crystal & symmetry & system & functional & result & observed \\
\hline
MoSi2-type Ti2Zn & I4/mmm & (001) surface, 5.4 Å film & DFT-LDA & density of states within about 0.2 eV of the Fermi level 2.564 states/eV per atom & - \\
(110)-oriented chalcopyrite CuGaSe$_2$ surface & I$\bar{4}$2d, No. 122 & d$_{slab}$ = 6.0 Å & HSE06+D3(BJ) & calculated smallest direct gap 1.913 eV & bulk CuGaSe2 (chalcopyrite, I-42d): band gap 1.68 eV (300 K) \\
CdHgS2 & P3m1 & (11-20) surface, 4.1 Å film & GGA-PBEsol & ionization energy 5.9 eV & - \\
Sc2InN3 & P-3m1 & Pb substituting for In, under +3% of biaxial strain in the (0001) plane ({111} on the underlying cubic axes), 1 in 4 & r²SCAN & substitution energy 2.8 eV & - \\